First-principles data

| formula | space group | case | method | remark | core-level Ga 2p binding-energy shift (relative to the perfect crystal) [eV] |
|---|---|---|---|---|---|
| zinc-blende GaAs | F-43m | Mg on Ga's site next to N on As's site, charge -1, atom: Ga with 1 N at 2.02 Å and 3 As at 2.48 to 2.53 Å, 2.0 Å from the defect | HSE06 ΔSCF on r2SCAN geometries | such values missed their lab check, which had only other elements; one k-point can split like atoms by about 0.3 eV | 0.02 |
| zinc-blende GaP | F-43m, cubic | Cd replacing Ga (Cd_Ga), charge -1, atom: Ga with 4 P at 2.32 to 2.37 Å, 3.9 Å from the defect | PBEsol ΔSCF on r2SCAN geometries | such values missed their lab check, which had only other elements; one k-point can split like atoms by about 0.3 eV | -0.32 |